Calculated properties

Formula	Theory	Remark	Distance to the closest Ru atom at the transition state for the easiest surface hop [angstrom]	Adatom height at the transition state of the easiest hop, relative to the clean surface's outermost atom [angstrom]	Bader charge at the saddle point of the lowest-barrier hop [e]	Size of the adatom's Hirshfeld spin moment at the activated state of the easiest hop [μ_B]
single adatom of Mo on Ru(0001) with one quarter of its top-layer sites taken by Sn	GGA-PBEsol	the added element's arrangement is assumed	2.14	1.26	0.37	0.00